Calculated properties

Formula, System, Theory, Remark, Isotropic ²⁹Si hyperfine parameter A_iso [MHz], Axial spin-dipolar term b of the ²⁹Si A-tensor (A∥ = a_iso + 2b) [MHz]
diamond cubic elemental silicon, "As-N pair (As_Si–N_i), charge +1, spin 1/2, about C1 symmetry, nucleus: Si with 4 Si at 2.33 to 2.36 Å, 3.72 Å from the atom with the most spin, the higher in isotropic coupling's size of 2 such", r²SCAN on HSE06 geometries, this charge is never the stable one; the isotropic part lacks core polarization, -25.5, -3.57